At the optB88-vdW level, Ga₂AlAs₂Sb (11-20) (No. 156) (4.2 Å film) shows a conduction band minimum below the vacuum level of 3.7 eV.
According to DFT-PBE, a neutral vacant Sn site in a sheet of SnSb₂Te₄ (28-atom cell, from the pure elements) has a formation energy E_f of 1.3 eV.
According to rev-vdW-DF2, a 2D form of GeBi₂Te₄ (No. 166) (1 layer) has a ⟨dNN⟩ of 3.036 Å, an out-of-plane distance between the outermost atoms of 11.07 Å and a lattice parameter a of 4.331 Å.
At the HSEsol level, Ca₂ZnCoSi₄O₁₂ (No. 5) shows a calculated VBM–CBM gap of 4.3 eV.
According to DFT-PBE, ordered Lu₃Al₀.₅Ga₀.₅O₆ (No. 148) has an effective mass of electrons of 0.46 m_0.
At the DFT-PBEsol level, Ni at the Co position in Fe₃Co (No. 166) (12.5% Ni) shows a lattice parameter a of 7.911 Å, a unit cell dimension c of 2.427 Å, a mean dopant–neighbour distance over the 8 closest atoms of 2.440 Å and a volume change per atom of -0.063 %.
According to DFT-PBEsol, Li₂BaGa₂ (100) (No. 139) (9.9 Å film) has a vacuum work function of 2.8 eV.
According to DFT-PBE, a neutral vacant Al site in ordered Ga₀.₅Al₀.₅As₀.₅Sb₀.₅ (No. 160) (under +0.8% of biaxial strain in the (0001) plane (on the ordered crystal's own axes), 28-atom cell) (remark: doubtful: the moment doesn't fit the electron count, so bands are partly filled on this k-mesh) has a net magnetic moment of the simulation cell (spin only) of 0.722 μB and a largest atomic spin magnetic moment of 0.082 μB.
According to PBE0@PBE, alpha-LiGaO2 (R-3m) has a calculated VBM–CBM gap of 6.2 eV. Experimentally, LiGaO2 (orthorhombic, Pna21) has a band gap of 5.6 eV.
According to DFT (LDA), GaAlNAs (11-20) (No. 156) (3.6 Å film) has an E_vac − E_VBM of 5.7 eV.
According to DFT-PBEsol, ordered Sn₀.₅GeSi₅.₅C (No. 8) has an electronic DOS in a window of about ±0.4 eV centered on the Fermi energy of 0.169 states/eV per atom and a ΔH_mix relative to Ge₃Si₁₁C₂ (Cm) and Sn₃Si₁₁C₂ (Cm) of 21.59 meV atom⁻¹.
At the DFT-PBE level, MnNbP₂ (10-10) (No. 164) (11.5 Å film) shows a ⟨dNN⟩ of 2.389 Å, a slab thickness between the outermost nuclei of 10.80 Å and a shortest interatomic distance of 2.341 Å.
According to DFT-PBEsol, the (11-20) surface of Cu2InScO4 (P-3m1) (6.5 Å film) has a conduction band minimum below the vacuum level of 4.0 eV.
At the DFT-PBE level, Cd at the Ga position in gallium(III) fluoride (No. 167) (1 in 8) shows a net magnetic moment of the simulation cell (spin only) of 1 μB and a largest atomic spin magnetic moment of 0.161 μB.
At the DFT-PBEsol level, VMoCo₂Si₂ (100) (No. 31) (7.1 Å film) shows a surface energy of 3.3 J/m^2.
According to PET-OMat-S (machine-learned potential), the (11-20) surface of In2NAs (P3m1) (3.9 Å film) has a surface energy of 0.2 J/m^2.